DFT results

atomic C on the mixed Ni/Si-terminated NiSi(111) surface; r2SCAN+rVV10//rev-vdW-DF2 (remark: the same calculation in rev-vdW-DF2 missed its lab check; the surface itself rearranges); energy of formation from CH4(g) and H2(g) 1.93 eV
Ni(cyclo[CCHCHCHCH])(CH2CHCH2) adsorbed on Al/Ni-terminated NiAl(110) precovered with 3.2 I per nm², surface cell area 0.94 nm²; rev-vdW-DF2 (remark: this method missed its lab check on clean surfaces; the layer rearranges into a higher form than its reference, and a lower one may exist); energy of formation from Ni(s), CH4(g) and H2(g) 8.93 eV; change in adsorption energy relative to the clean surface (positive = weaker binding) 0.24 eV
Rh(111) with adsorbed cyclo-CH(O)CH2CH2CHCHCH2CH2CH; r2SCAN+rVV10//rev-vdW-DF2 (remark: the same calculation in rev-vdW-DF2 missed its lab check; the slab's lower magnetic state isn't used); reaction energy to form it from the gases H2O, CH4 and H2 7.46 eV
O-site N dopant in amorphous InGaZnO (In/Ga/Zn = 3/2/1), for EF at the conduction band minimum and ½N2 and ½O2 reservoirs, at the oxygen site formerly bound to gallium at 1.98 and 2.11 Å and indium at 2.12 and 2.19 Å; DD-PBE0 (remark: a learned potential made the glass; not checked against measurements, and a related check on crystals missed; one site in one model); defect formation energy E^f[X^q] for q = +1 6.35 eV; defect formation energy E^f[X^q] for q = -1 3.46 eV